Simulation summary

hybrid DFT (HSE06) run on Ge2ScY in Pmc21, (010)-oriented surface, 5.6 Å slab finished: electronic density of states near the Fermi level (within about 0.2 eV) = 0.755 states/eV per atom
DFT (r2SCAN) run on Hf4ZrC2N3 in C2/m, (100) surface, 4.7 Å film finished: electronic density of states near the Fermi level (within about 0.2 eV) = 0.528 states/eV per atom
DFT (r2SCAN) run on CGe3 in R-3m, (11-20)-oriented surface, 7.3 Å slab finished: electronic density of states near the Fermi level (within about 0.2 eV) = 0.329 states/eV per atom
HSE12s run on HfIn3Sc2 in P4/mmm, (101)-oriented surface, 12.2 Å slab finished: electronic density of states near the Fermi level (within about 0.2 eV) = 0.643 states/eV per atom
DFT (r2SCAN) run on AlCu2Hf in P63/mmc, (10-10)-oriented surface, 3.6 Å slab finished: electronic density of states near the Fermi level (within about 0.2 eV) = 0.816 states/eV per atom
r2SCAN+SOC run on C2NbTa2W in P3m1, (11-20)-oriented surface, 4.6 Å slab finished: electronic density of states near the Fermi level (within about 0.2 eV) = 0.708 states/eV per atom
DFT (PBEsol) run on Au2Pd6Pt in C2/m, (100)-oriented surface, 12.5 Å slab finished: electronic density of states near the Fermi level (within about 0.2 eV) = 1.632 states/eV per atom
r2SCAN+SOC run on Nb8W in I4/mmm, (110)-oriented surface, 20.8 Å slab finished: electronic density of states near the Fermi level (within about 0.2 eV) = 1.239 states/eV per atom
hybrid DFT (HSE06) run on Sc3CoIn3Ge2 in P-62m, (10-10) surface, 12.1 Å film finished: electronic density of states near the Fermi level (within about 0.2 eV) = 0.369 states/eV per atom
r2SCAN-L run on Ba2NiZn in R3m, (11-20)-oriented surface, 8.7 Å slab finished: electronic density of states near the Fermi level (within about 0.2 eV) = 0.762 states/eV per atom
DFT (PBEsol) run on BaBi3 in Pm-3m, (111)-oriented surface, 8.8 Å slab (remark: doubtful) finished: electronic density of states near the Fermi level (within about 0.2 eV) = 0.577 states/eV per atom
HSEsol run on Ca5GeZn4 in P4/mmm, (110)-oriented surface, 5.1 Å slab finished: electronic density of states near the Fermi level (within about 0.2 eV) = 0.446 states/eV per atom
DFT (PBEsol) run on Ba3PtSr2, (100) thin film, about 9 Å thick, orientation given in the ordered crystal's axes, with rubidium in place of the outermost barium finished: electronic density of states near the Fermi level (within about 0.2 eV) = 0.938 states/eV per atom
DFT (PBEsol) run on Ag2SnSe3 in Imm2 finished: electronic density of states near the Fermi level (within about 0.2 eV) = 0.122 states/eV per atom
DFT (r2SCAN) run on CuTe2Ti6, (10-10) thin film, about 12 Å thick, orientation given in the ordered crystal's axes, with vanadium in place of the outermost titanium finished: electronic density of states near the Fermi level (within about 0.2 eV) = 0.596 states/eV per atom, spin polarization P close to the Fermi level = -6.38 %, largest local magnetic moment (spin contribution) = 2.220 μB
DFT (PBEsol) run on TaCo6Al5 in Cmmm, (010) surface, 6.1 Å film finished: electronic density of states near the Fermi level (within about 0.2 eV) = 0.893 states/eV per atom, largest local magnetic moment (spin contribution) = 0.000 μB
DFT (r2SCAN) run on Ga3Ti5 in I4/mcm, (101)-oriented surface, 6.6 Å slab finished: electronic density of states near the Fermi level (within about 0.2 eV) = 0.740 states/eV per atom, spin polarization P close to the Fermi level = -1.47 %, largest local magnetic moment (spin contribution) = 1.300 μB
v2-sregTM run on CuIrRu, (101) thin film, ≈10 Å thick, Cu → Ag substitution at the outermost Cu sites finished: electronic density of states near the Fermi level (within about 0.2 eV) = 0.961 states/eV per atom
hybrid DFT (HSE06) run on RuV3 in Cmcm, (001)-oriented surface, 10.4 Å slab finished: electronic density of states near the Fermi level (within about 0.2 eV) = 0.664 states/eV per atom
DFT (PBEsol) run on ordered Mg1.5Zn1.5La in R3m, (11-20)-oriented surface, 7.5 Å slab finished: electronic density of states near the Fermi level (within about 0.2 eV) = 0.730 states/eV per atom
r2SCAN+SOC run on Sc2SeSi in Cmcm, (010)-oriented surface, 10.4 Å slab finished: electronic density of states near the Fermi level (within about 0.2 eV) = 0.433 states/eV per atom
DFT (PBEsol) run on AsCoNi in F-43m, (110)-oriented surface, 5.7 Å slab finished: electronic density of states near the Fermi level (within about 0.2 eV) = 0.660 states/eV per atom
DFT (PBEsol) run on CaPb in P4/mmm, (110)-oriented surface, 5.0 Å slab finished: electronic density of states near the Fermi level (within about 0.2 eV) = 0.588 states/eV per atom
hybrid DFT (HSE06) run on Ni4CuAl3 in P4/mmm, (110) surface, 6.1 Å film finished: electronic density of states near the Fermi level (within about 0.2 eV) = 0.364 states/eV per atom